tetragonal TiSc$_{2}$Si in P4/nmm | r2SCAN | energy of formation: -0.5 eV/atom
tetragonal Mn$_{2}$PrSrAs$_{2}$N in I4mm | HSE06 (remark: 4f levels left out) | computed band gap: 0.0 eV
tetragonal MnLa$_{3}$PO$_{3}$Te in P4/nmm | HSE06 | volume: 21 Å³/atom
orthorhombic LaCoO$_{3}$ (lanthanum cobaltate) in Pnma | r2SCAN+U | net moment: 0.4 μB/atom; vs experiment: LaCoO3 (phase not stated): saturation moment per atom = 0.14 μB (epitaxial film under tensile strain)
orthorhombic CuYBaO$_{3}$ in Cmce | r2SCAN+rVV10 | computed least direct gap: 3.01 eV
GdTi4Fe5 in P4/m, (120) surface | r2SCAN | work function: 3.8 eV
tetragonal strontium cadmium hafnium oxide SrCdHf2O6 in P42/nmc | r2SCAN | bulk modulus: 184 GPa
orthorhombic Mo$_{3}$O$_{5}$ in Pmmm | r2SCAN+U | density: 6.37 g/cm³ | energy above competing phases: 322 meV/atom | states at Fermi level: 0.17 per eV per atom
orthorhombic NbGe$_{5}$ in Cmcm | r2SCAN | net moment: 0.0 μB/atom
orthorhombic GeSeS$_{3}$ in Pna2$_{1}$ | r2SCAN+rVV10 | computed band gap: 2.0 eV
monoclinic RuSiO$_{3}$ in C2/c, spin polarisation off | r2SCAN | volume: 11 Å³/atom
orthorhombic InAuPbO$_{5}$ in P2$_{1}$2$_{1}$2$_{1}$ | r2SCAN+rVV10 | density: 9.02 g/cm³ | energy above competing phases: 12 meV/atom | cohesive energy: 4.03 eV/atom
orthorhombic Pd$_{5}$Te$_{3}$ in Pmmn | r2SCAN+rVV10 | density: 9.56 g/cm³ | energy above competing phases: 61 meV/atom | cohesive energy: 4.03 eV/atom | states at Fermi level: 0.59 per eV per atom
triclinic InZn$_{4}$P$_{5}$ in P$\bar{1}$ | r2SCAN+rVV10 | volume: 20 Å³/atom
monoclinic Ga$_{2}$Ti$_{2}$N in C2/m | r2SCAN | energy of formation: -1.0 eV/atom
rhombohedral In$_{3}$FeCaO$_{4}$ in R3m | r2SCAN | energy of formation: -1.6 eV/atom